Computed values

Crystal & Case & Functional & Remark & TS distance between the Cl and Ge atoms that become bonded [angstrom] & TS distance between the Si and Ge atoms that become bonded [angstrom] & R(Si-Cl) in the transition-state geometry, bond broken [angstrom] & Lower bound on the imaginary frequency of the transition state [cm^-1] \\
\hline
otherwise clean Ge(001)-(2×1) surface & reaction SiH2Cl* → SiH2* + Cl* (decomposition of an adsorbed fragment; the group's Cl moves to a surface Ge atom that is three or more bonds from its site, and its Si atom bonds to a surface Ge atom that is two bonds from its site) at the two atoms of one dimer (Ge-SiH2Cl and Sn-Cl), A = 2.56 nm² per surface cell & r2SCAN+rVV10 & other bonds change too & 2.41 & 2.91 & 2.57 & 192 \\